Formula; Symmetry; System; Method; Remark; ΔE_sub [eV]
TiPt3SSe7; Pm; point defect Te_{Se} (site 2 of 7), 1/14 substitution; SevenNet-l3i5 (machine-learned potential); doubtful: it includes the strain energy of another functional's geometry; 0.12
TaBGe2; P3m1; point defect Ga_{Ge} (7-fold site), 1/18 substitution; LAK; doubtful: it includes the strain energy of another functional's geometry; 0.09